Q: What does SevenNet-l3i5 (machine-learned potential) give for TiNbCo2NiAl [C2/m] (remark: doubtful: the cell and its end members may not have kept one structure)?
A: The energy of mixing from Ti2Co2NiAl and Nb2Co2NiAl in the Cmmm structure is 20.44 meV/atom.